Computed values

r2SCAN on r2SCAN+rVV10 geometries predicts that an isolated slab with 6 metal-atom layers built from bulk ferroelectric Pca21 Hf₀.₅Zr₀.₅O₂ in the (001) orientation (alternating hafnium and zirconium planes, polar direction c, 1 by 2 cell of area 53 Å² in which the positive face gains 1 OH⁻ and the negative face gains 1 H⁺) (remark: not checked against measurements; sensitive to the arrangement of H) has an E_vac(P+ face) − E_vac(P− face) of 1.03 eV.

PBEsol on r2SCAN+rVV10 geometries predicts that an isolated slab with 8 metal-atom layers built from bulk ferroelectric Pca21 ZrO₂ in the (011) orientation (polarized along c, with OH⁻ and H⁺ bound to the positive and negative surfaces respectively, each at a coverage of 2 per 38 Å²) (remark: not checked against measurements; sensitive to the arrangement of H) has an E_vac(P+ face) − E_vac(P− face) of 0.51 eV.

r2SCAN on r2SCAN+rVV10 geometries gives an isolated slab with 5 metal-atom layers built from bulk ferroelectric Pca21 HfO₂ in the (111) orientation (polarized along c, with NH₂⁻ and H⁺ bound to the positive and negative surfaces respectively, each at a coverage of 1 per 45 Å²) (remark: not checked against measurements; sensitive to the arrangement of H) an E_vac(P+ face) − E_vac(P− face) of 0.15 eV.